Simulation summary

NbWTa₂Ge₈ in Pmmm, no. 47; PBE+rVV10L; volume 16.2 Å³ per atom